The (010) surface of FeB-type TiSi [Pnma] (5.4 Å film) was studied in LDA, where its DOS within ~0.2 eV of E_F equals 0.625 states/eV per atom.

rutile TiO2 (001) [No. 136] (5.9 Å thick layer) was studied in HSE06, where its calculated minimum direct energy gap equals 4.301 eV. Measurements on bulk TiO2 (rutile, P42/mnm) find a smallest direct gap of 3.2 eV.

Within PBE, an Ag-on-Cd substitution in ZrCd2 [No. 227] (1 of 16 replaced) (remark: doubtful) is found to have a DOS within ~0.4 eV of E_F of 1.083 states/eV per atom.

Within LDA, neutral antisite Si on the C sublattice (site 4 of 5) in Si6C5Ge [No. 1] (24-atom simulation cell, with respect to the elemental phases) (remark: doubtful: it includes the strain energy of another functional's geometry) is found to have a formation enthalpy of 3.04 eV.

Within PBEsol, In substituting for Ge in Si7Ge [Cm] (1 in 4) is found to have a calculated HOMO-LUMO energy gap ΔE_HL of 0.000 eV.

Na2MgMn3O8 [No. 166] was studied in HSE03, where its calculated electronic band gap equals 2.78 eV.

Within PBEsol, a neutral vacancy on the S sublattice in ordered PbS0.5Te0.5 [No. 166] (28-atom simulation cell, with respect to the elemental phases) is found to have a formation enthalpy of 2.07 eV.

Within rev-vdW-DF2, WMoSTe3 [Pm] is found to have a formation energy per atom of -0.34 eV per atom.

The (010) surface of BaNCSCl [P21/m] (11.4 Å film) was studied in HSE06@PBE, where its calculated electronic band gap equals 5.16 eV.

Sc4AlInN6 (010) [No. 65] (13.4 Å thick layer) was studied in PBE, where its electron affinity equals 3.37 eV.

HgZnSSe (11-20) [No. 160] (4.1 Å thick layer) was studied in PBEsol, where its calculated minimum direct energy gap equals 1.722 eV.

CaAl2Si2-type BaCd2As2 (10-11) (7.1 Å thick layer) was studied in HSE06, where its electron affinity equals 2.65 eV.

Within SCAN, Nb3C2N [P6322] (remark: doubtful: it includes the strain energy of another functional's geometry) is found to have a formation energy per atom of -0.81 eV per atom.

HfSnGeSiO8 [No. 44] was studied in r2SCAN+D3(BJ)-ATM, where its hole effective mass m_h* harmonically averaged over directions equals 1.569 m_0, its modulus of rigidity (Hill average) equals 109.3 GPa, its Young's modulus (Voigt–Reuss–Hill average) equals 283.7 GPa and its maximum zone-centre phonon frequency ω_max of the modelled cell equals 884.1 1/cm.

A neutral Y interstitial in YTaO4 [P21] (24-atom cell) was studied in rev-vdW-DF2, where its cell spin magnetic moment equals 1 Bohr magnetons and its maximum local spin moment equals 0.333 Bohr magnetons.

Within LDA, a N-on-C substitution (site 4 of 5) in 15R-SiC [No. 160] (1 of 20 replaced) is found to have a lattice parameter a of 3.054 Å, a lattice constant c of 37.44 Å, an average distance from the dopant site to its 4 nearest neighbors of 1.901 Å and a volume change per atom of -0.496 %.

Within HSE06@PBE, monoclinic NaOH (010) (5.1 Å thick layer) is found to have an electron affinity of 1.55 eV.

Within PBE, Si4GeC3 [No. 6] is found to have an atomic volume of 13.3 Å^3/atom.

Within vdW-DF-C09, the (0001) surface of β-Si3N4 [P63/m] (5.8 Å film) (remark: doubtful: it includes the strain energy of another functional's geometry) is found to have a surface energy γ of 3.11 J/m2. Measurements on Si3N4 (phase not stated) find a mean surface energy of 1.8 J/m² (powder, clean, not oxidised).

ordered Si0.75Ge0.25 [No. 115] was studied in PBEsol (remark: doubtful), where its alloy formation energy referenced to the Fd-3m phases of germanium and silicon equals 14.03 meV atom⁻¹.

Within SevenNet-0 (machine-learned potential), the (010) surface of Cd2SnO4 [Pbam] (5.0 Å film) is found to have a surface energy γ of 0.73 J/m2.

Within HSE06@PBE, wurtzite CdS (11-20) (8.4 Å thick layer) is found to have a calculated minimum direct energy gap of 2.688 eV. In the lab, bulk CdS (wurtzite, P63mc) shows a band gap of 2.5 eV.

A N-on-O substitution in BaWO4 [No. 15] (1 of 16 replaced) was studied in r2SCAN, where its lattice parameter a equals 8.009 Å, its b lattice parameter equals 12.69 Å, its lattice constant c equals 5.668 Å, its average distance from the dopant site to its nearest neighbor equals 1.861 Å and its volume change per atom equals 0.717 %.

A (100) slab of VO2 (≈11 Å thick, O → S substitution at the outermost O sites) was studied in PBEsol, where its magnetic moment per atom equals 0.32 μB per atom.